Computed values

With PBEsol, we obtain for O incorporated on the S sublattice (OS) in CdCu$_2$GeS$_2$Te$_2$ (space group Fmm2) (1 of 8 replaced) an energy of substitution of -0.47 eV.
Calculations on vanadium incorporated on the Hf sublattice in TiHf$_2$S$_2$Se$_4$ (space group P$\bar{3}$m1) (1 of 8 replaced) with r2SCAN (remark: doubtful: it includes the strain energy of another functional's geometry) yield an energy of substitution of 2.34 eV.
With r2SCAN+rVV10, we obtain for Li substituting for Al in Co2AlSi2 (space group P-3m1) (1 in 6) an energy of substitution of 1.14 eV.
Calculations on Li incorporated on the Mg sublattice (LiMg) (site 1 of 3) in Zn$_4$CdMg$_3$S$_8$ (space group P3m1) (1 of 9 replaced) with HSE06 yield an energy of substitution of 2.71 eV.
Calculations on Cd incorporated on the In sublattice (CdIn) in Ga$_3$InPAs$_3$ (space group R3m) (1 of 4 replaced) with PBEsol yield an energy of substitution of 0.51 eV.
With LDA, we obtain for Cu incorporated on the Ag sublattice (CuAg) in AgSe$_2$O$_5$ (space group P$\bar{1}$) (1 of 4 replaced) (remark: doubtful: it includes the strain energy of another functional's geometry) an energy of substitution of -0.76 eV.
Calculations on Na substituting for Ca in CaAgCu4 (space group F-43m) (1 in 4) with PBEsol yield an energy of substitution of 1.23 eV.
With PET-OMat-S (machine-learned potential), we obtain for Hf incorporated on the Zr sublattice (HfZr) in Ru$_2$NbZr (space group P4/mmm) (1 of 8 replaced) an energy of substitution of -0.27 eV.
Calculations on Pd incorporated on the Pt sublattice (PdPt) in Cu$_2$PtCo (space group P4mm) (1 of 8 replaced) with PET-OMat-S (machine-learned potential) yield an energy of substitution of 0.22 eV.
With HSE06, we obtain for Sn incorporated on the Al sublattice (SnAl) (site 3 of 3) in Al$_5$In$_2$Sb$_7$ (space group I$\bar{4}$m2) (1 of 10 replaced) (remark: doubtful: it includes the strain energy of another functional's geometry) an energy of substitution of 1.34 eV.
Calculations on Br incorporated on the Se sublattice (BrSe) in a sheet of Bi$_2$S$_2$Se (1 of 7 replaced) with PBEsol+D3(BJ) (remark: doubtful: it includes the strain energy of another functional's geometry) yield an energy of substitution of 0.00 eV.
With HSE06, we obtain for Se incorporated on the vanadium sublattice (Se$_{V}$) in yttrium orthovanadate (YVO$_4$) (space group I4$_1$/amd) (1 of 6 replaced) (remark: doubtful: it includes the strain energy of another functional's geometry) an energy of substitution of 8.50 eV.